According to TPSS, an isolated sheet of InSbSeTe₂ (remark: doubtful: it includes the strain energy of another functional's geometry) has a formation energy from the elements of -0.28 eV per atom.
At the PBE+U level, Co₂Rb₂Si₂O₇ (No. 162) shows a formation energy from the elements of -2.18 eV per atom.
At the PBE+D3(BJ) level, VHfSe₄ (No. 10) shows a formation energy from the elements of -0.96 eV per atom.
At the DFT-PBEsol level, WNbRbO₆ (No. 74) shows a formation energy from the elements of -2.46 eV per atom.
At the DFT (LDA) level, BaSrHf2O6 (P4/mmm) (remark: doubtful) shows a formation energy from the elements of -3.80 eV per atom.
At the DFT-PBEsol level, ordered Al₀.₅In₀.₅GaO₃ (No. 146) shows a formation energy from the elements of -2.15 eV per atom.
According to DFT (r2SCAN), ZnCuO₂ (No. 156) has a formation energy from the elements of -1.04 eV per atom.
According to MACE-MPA-0 (machine-learned potential), ordered GeS₀.₅Se₀.₅ (No. 166) has a formation energy from the elements of -0.20 eV per atom.